| compound | symmetry | case | theory | result |
|---|---|---|---|---|
| Ti₅Ir | Cmmm, orthorhombic | - | GGA-PBEsol | density of states within about 0.2 eV of the Fermi energy 1.654 states/eV per atom; Hill shear modulus 50.97 GPa; polycrystalline Young's modulus (Hill) 137.6 GPa; Poisson's ratio (Voigt–Reuss–Hill average) 0.350; polycrystalline longitudinal elastic wave velocity v_l 5.352 km/s; isotropic aggregate V_S 2.574 km/s |
| Ca₃CoO₆ | C2/m, monoclinic | - | HSE | calculated band gap 0.00 eV |
| Ag2ZnO2 | Ibam | - | GGA-PBEsol | calculated band gap 0.48 eV |
| TaNbSi | Fmmm | - | PBEsol+DMFT | maximum long-time d-shell magnetic moment in the paramagnetic phase 0.060 Bohr magnetons; instantaneous d-shell moment (maximum over sites) 1.726 Bohr magnetons; mass enhancement factor 1.053 |
| ScZrRu₂ | Fm-3m, cubic | - | PET-OMAD-S (machine-learned potential) | polycrystalline longitudinal elastic wave velocity v_l 5.434 km/s; isotropic aggregate V_S 2.834 km/s; elastic Debye temperature θ_D 372.5 K |
| Na3TeF | Pm-3m | +1.2% uniaxial strain along [111] | GGA-PBEsol | volume per atom 20.5 Å3/atom |
| AgBi3O6 | P2/m | - | SevenNet-l3i5 (machine-learned potential) | formation energy -0.90 eV/atom |
| CdZn₂Se₃ | Imm2, orthorhombic | - | r²SCAN | calculated lowest direct bandgap 1.461 eV |